First-principles data

Crystal; Space group; System; Functional; Remark; Result
moly disilicide; I4/mmm, no. 139; C11b structure, uniaxial compression along [001], all other stress components relaxed; r2SCAN meta-GGA; past the first instability in r2SCAN; "true compressive stress (at 18% compressive strain) 152.0 GPa; true compressive stress (at 20% compressive strain) 181.5 GPa; true compressive stress (at 22% compressive strain) 218.2 GPa; true compressive stress (at 24% compressive strain) 259.9 GPa; true compressive stress (at 26% compressive strain) 307.3 GPa; true compressive stress (at 28% compressive strain) 360.3 GPa"
lithium metatantalate; R3c, no. 161; LiNbO3-type, uniaxial compression along [2-1-10], other stress components relaxed; RPBE; -; "true compressive stress (at 12% compressive strain) 19.3 GPa; true compressive stress (at 13% compressive strain) 19.1 GPa; true compressive stress (at 14% compressive strain) 14.3 GPa"
gallium sesquioxide; C2/m, no. 12; monoclinic β-Ga₂O₃ type, a > c > b, β = 104°, under uniaxial compressive stress along [100]; RPBE; -; "true compressive stress (at 0.8% compressive strain) 1.01 GPa; true compressive stress (at 2% compressive strain) 2.53 GPa; true compressive stress (at 4% compressive strain) 5.08 GPa; true compressive stress (at 6% compressive strain) 7.51 GPa; true compressive stress (at 8% compressive strain) 9.52 GPa; true compressive stress (at 10% compressive strain) 10.8 GPa"
Ir; Fm-3m; in compression along [111], other stresses relaxed; RPBE; past the first instability in r2SCAN; "true compressive stress (at 10% compressive strain) 74.0 GPa; true compressive stress (at 12% compressive strain) 86.8 GPa; true compressive stress (at 14% compressive strain) 93.7 GPa; true compressive stress (at 14.6% compressive strain) 94.1 GPa; true compressive stress (at 16% compressive strain) 92.2 GPa; true compressive stress (at 18% compressive strain) 34.4 GPa"
titanium disilicide; Fddd, no. 70; C54 structure, axes b < a < c, in compression along [001], other stresses relaxed; RPBE; past the first instability in r2SCAN; "true compressive stress (at 16% compressive strain) 75.6 GPa; true compressive stress (at 17% compressive strain) 76.5 GPa; true compressive stress (at 17.5% compressive strain) 75.0 GPa; true compressive stress (at 18% compressive strain) 72.4 GPa"
germanium; Fd-3m, no. 227; compression ∥ [100], all other σij = 0; RPBE; -; "true compressive stress (at 12% compressive strain) 7.42 GPa; true compressive stress (at 14% compressive strain) 7.83 GPa; true compressive stress (at 16% compressive strain) 7.90 GPa; true compressive stress (at 18% compressive strain) 7.85 GPa; true compressive stress (at 20% compressive strain) 7.58 GPa"
trisilicon tetranitride; P63/m, no. 176; β-Si3N4-type lattice, compressed along [10-10], other strains unconstrained; RPBE; -; "true compressive stress (at 12% compressive strain) 28.5 GPa; true compressive stress (at 12.5% compressive strain) 28.3 GPa"
aluminum(III) oxide; R-3c, no. 167; corundum structure, uniaxial compression along [0001], all other stress components relaxed; r2SCAN meta-GGA; -; "true compressive stress (at 0.8% compressive strain) 3.73 GPa; true compressive stress (at 2% compressive strain) 9.38 GPa; true compressive stress (at 4% compressive strain) 18.9 GPa; true compressive stress (at 6% compressive strain) 28.5 GPa; true compressive stress (at 8% compressive strain) 38.3 GPa; true compressive stress (at 10% compressive strain) 48.1 GPa"
carborundum; P63mc, no. 186; 4H polytype, [2-1-10] uniaxial compression, all other stress components zero; RPBE; -; "true compressive stress (at 0.8% compressive strain) 3.69 GPa; true compressive stress (at 2% compressive strain) 9.53 GPa; true compressive stress (at 4% compressive strain) 20.0 GPa; true compressive stress (at 6% compressive strain) 31.7 GPa; true compressive stress (at 8% compressive strain) 44.4 GPa; true compressive stress (at 10% compressive strain) 59.0 GPa"
aluminium nitride; P63mc, no. 186; wurtzite, uniaxial compression along [2-1-10], all other stress components relaxed; DFT (PBEsol); past the first instability in r2SCAN; "true compressive stress (at 16% compressive strain) 81.6 GPa; true compressive stress (at 18% compressive strain) 98.0 GPa; true compressive stress (at 20% compressive strain) 118.4 GPa; true compressive stress (at 22% compressive strain) 141.5 GPa; true compressive stress (at 24% compressive strain) 168.6 GPa; true compressive stress (at 26% compressive strain) 198.0 GPa"
tantalum(III) nitride; P-6m2, no. 187; WC-type, uniaxial compression along [0001], other stress components relaxed; RPBE; past the first instability in r2SCAN; "true compressive stress (at 22% compressive strain) 283.1 GPa; true compressive stress (at 24% compressive strain) 317.9 GPa; true compressive stress (at 24.6% compressive strain) 318.3 GPa; true compressive stress (at 25% compressive strain) 319.2 GPa; true compressive stress (at 25.5% compressive strain) 313.4 GPa; true compressive stress (at 26% compressive strain) 242.9 GPa"
elemental ruthenium; P63/mmc, no. 194; compression ∥ [2-1-10], all other σij = 0; r2SCAN meta-GGA; past the first instability in r2SCAN; "true compressive stress (at 14% compressive strain) 115.1 GPa; true compressive stress (at 15.3% compressive strain) 120.8 GPa; true compressive stress (at 16% compressive strain) 118.6 GPa; true compressive stress (at 16.2% compressive strain) 117.4 GPa; true compressive stress (at 16.5% compressive strain) 113.5 GPa; true compressive stress (at 17% compressive strain) 107.9 GPa"
gallium mononitride; P63mc, no. 186; wurtzite, uniaxial compression along [10-10], all other stress components relaxed; DFT (PBEsol); -; "true compressive stress (at 12% compressive strain) 30.5 GPa; true compressive stress (at 14% compressive strain) 33.2 GPa; true compressive stress (at 16% compressive strain) 34.6 GPa; true compressive stress (at 18% compressive strain) 34.1 GPa; true compressive stress (at 20% compressive strain) 29.4 GPa"
aluminium; Fm-3m, no. 225; compression ∥ [110], all other σij = 0; DFT (PBEsol); -; true compressive stress (at 12% compressive strain) 25.1 GPa
molybdenum; Im-3m, no. 229; compression ∥ [110], all other σij = 0; DFT (PBEsol); -; "true compressive stress (at 11% compressive strain) 32.1 GPa; true compressive stress (at 12% compressive strain) 32.5 GPa; true compressive stress (at 13% compressive strain) 31.9 GPa; true compressive stress (at 14% compressive strain) 28.5 GPa"
SiO2; P3121; α-quartz structure, in compression along [0001], other stresses relaxed; r2SCAN meta-GGA; past the first instability in r2SCAN; true compressive stress (at 24% compressive strain) 15.8 GPa
indium monophosphide; F-43m, no. 216; compression ∥ [111], all other σij = 0; r2SCAN meta-GGA; -; "true compressive stress (at 12% compressive strain) 12.6 GPa; true compressive stress (at 14% compressive strain) 14.3 GPa; true compressive stress (at 16% compressive strain) 15.8 GPa; true compressive stress (at 18% compressive strain) 17.1 GPa; true compressive stress (at 20% compressive strain) 18.2 GPa; true compressive stress (at 22% compressive strain) 18.8 GPa"
titanium(III) nitride; Fm-3m, no. 225; compression ∥ [100], all other σij = 0; RPBE; -; "true compressive stress (at 0.8% compressive strain) 4.23 GPa; true compressive stress (at 2% compressive strain) 11.3 GPa; true compressive stress (at 4% compressive strain) 24.9 GPa; true compressive stress (at 6% compressive strain) 42.2 GPa; true compressive stress (at 8% compressive strain) 63.2 GPa; true compressive stress (at 10% compressive strain) 88.5 GPa"
Co; P63/mmc; in compression along [0001], other stresses relaxed; DFT (PBEsol); -; "true compressive stress (at 12% compressive strain) 50.9 GPa; true compressive stress (at 14% compressive strain) 55.6 GPa; true compressive stress (at 16% compressive strain) 57.8 GPa; true compressive stress (at 17% compressive strain) 57.2 GPa; true compressive stress (at 18% compressive strain) 54.0 GPa"
elemental silicon; Fd-3m, no. 227; compression ∥ [110], all other σij = 0; RPBE; -; "true compressive stress (at 0.8% compressive strain) 1.28 GPa; true compressive stress (at 2% compressive strain) 3.27 GPa; true compressive stress (at 4% compressive strain) 6.77 GPa; true compressive stress (at 6% compressive strain) 10.5 GPa; true compressive stress (at 8% compressive strain) 14.3 GPa; true compressive stress (at 10% compressive strain) 17.7 GPa"
ruthenium monoaluminide; Pm-3m, no. 221; compression ∥ [111], all other σij = 0; r2SCAN meta-GGA; past the first instability in r2SCAN; "true compressive stress (at 24% compressive strain) 231.6 GPa; true compressive stress (at 26% compressive strain) 278.7 GPa; true compressive stress (at 28% compressive strain) 336.3 GPa; true compressive stress (at 30% compressive strain) 406.0 GPa"
NiAl; Pm-3m; in compression along [110], other stresses relaxed; DFT (PBEsol); -; "true compressive stress (at 0.8% compressive strain) 1.67 GPa; true compressive stress (at 2% compressive strain) 4.05 GPa; true compressive stress (at 4% compressive strain) 7.77 GPa; true compressive stress (at 6% compressive strain) 11.0 GPa; true compressive stress (at 8% compressive strain) 13.6 GPa; true compressive stress (at 10% compressive strain) 15.2 GPa"
elemental rhodium; Fm-3m, no. 225; compression ∥ [111], all other σij = 0; RPBE; past the first instability in r2SCAN; true compressive stress (at 18% compressive strain) 48.1 GPa
lithium metaniobate; R3c, no. 161; LiNbO3-type, uniaxial compression along [10-10], other stress components relaxed; RPBE; -; "true compressive stress (at 12% compressive strain) 23.5 GPa; true compressive stress (at 14% compressive strain) 28.4 GPa; true compressive stress (at 16% compressive strain) 33.5 GPa"